{"formula": "SrTiN2O8", "sg": "C2/c", "xc": "HSE06", "calculated min. direct gap [eV]": 3.764}
{"formula": "Ba6Bi3N2", "sg": "I4/mmm", "case": "uniaxially strained by +2% along [110], zero transverse strain", "xc": "HISS", "remark": "doubtful: it relaxed to a cell whose proportions differ from the given one's by over 8%", "calculated band-gap energy [eV]": 0.00}